Ag₃Zr₂ [No. 129] | DFT (r2SCAN) | cell volume per atom: 19.3 Å³/atom